TM gives Al₆Rh₂NiCo₂Ru (space group Pmm2) (remark: doubtful: it includes the strain energy of another functional's geometry) a mixing enthalpy with respect to Pmm2 RuCo₂Ni₃Al₆ and Pmm2 RuCo₂Rh₃Al₆ of 9.349 meV per atom.